PBEsol ΔSCF on r2SCAN+rVV10 geometries predicts that a surface O atom (bonded to Si, and to Hf of the adsorbate; 0.1 Å above the adsorbate-free surface's top heavy atom) beside the adsorbed product of the step O-Hf(MeCp)2(OMe)* + H2O → O-Hf(MeCp)(OH)(OMe)* + MeCpH (earlier: Hf(MeCp)2Me(OMe) binds at O-H and loses Me as CH4) on α-cristobalite SiO2(101) slab with single (Q3) silanols at a coverage of 4.9 nm⁻² (coverage 0.61 × 10¹⁴ cm⁻²) (remark: its lab check passed, but had no case like this; the product may have lower forms) has a core-level O 1s binding energy (from the vacuum level of the adsorbate-free surface, calibrated to one measured line) of 536.87 eV and a core-level O 1s binding-energy shift (relative to the substrate's own line) of -1.07 eV.